{"compound": "niobium trisulfide-I", "method": "rev-vdW-DF2", "volume [Å³ per atom]": 19.0}